At the r2SCAN+D3(BJ) level, a sheet of MgV2Cl6 [C2/m] (2 layers) (remark: not the ground state) shows a mean distance to the nearest neighbour of 2.486 Å, a height between the outermost atoms of 8.532 Å and a mean spacing of the layers of 5.780 Å.
According to r²SCAN, a (112̄0) slab of Co1 Ni2 Si4 V2 [P3m1, trigonal] (3.8 Å thick) has a mean distance to the nearest neighbour of 2.291 Å, a distance between the film's outermost nuclei of 2.133 Å and a shortest distance between two atoms of 2.230 Å.
According to r²SCAN, a (110) slab of Ti1 W8 [I4/mmm, tetragonal] (6.7 Å thick) has a mean distance to the nearest neighbour of 2.703 Å, a distance between the film's outermost nuclei of 4.445 Å and a shortest distance between two atoms of 2.692 Å.
According to HSE, the (010) surface of Cs2In2As2O [C2/m] (6.5 Å film) has a mean distance to the nearest neighbour of 2.529 Å, a distance between the film's outermost nuclei of 4.775 Å and a shortest distance between two atoms of 2.000 Å.
According to r2SCAN+rVV10, a 2D slab of Mn1 S6 Te2 [C2/m, monoclinic] (layer count 2) has a mean distance to the nearest neighbour of 2.430 Å, a height between the outermost atoms of 8.855 Å and a mean spacing of the layers of 5.831 Å.
At the HSE level, a (010) slab of Cd1 In1 Li1 Se3 [Cm, monoclinic] (8.4 Å thick) shows a mean distance to the nearest neighbour of 2.540 Å, a distance between the film's outermost nuclei of 6.909 Å and a shortest distance between two atoms of 2.502 Å.
According to HSE, a (112̄0) slab of Be2 Mg1 P2 [P3̄m1, trigonal] (10.9 Å thick) has a mean distance to the nearest neighbour of 2.245 Å, a distance between the film's outermost nuclei of 9.287 Å and a shortest distance between two atoms of 2.107 Å.
According to HSE, a (001) slab of Ba1 La2 O6 Sn1 [P2₁/c, monoclinic] (4.4 Å thick) has a mean distance to the nearest neighbour of 2.136 Å, a distance between the film's outermost nuclei of 3.683 Å and a shortest distance between two atoms of 2.037 Å.